Simulation summary

1. B1 Mg16 N32 Zr16 (P1), ISPIN = 1: r2SCAN crystallographic density D_x 5.20 g cm⁻³, cohesive energy per atom 5.80 eV/atom, density of states at the Fermi energy 0.152 per eV per atom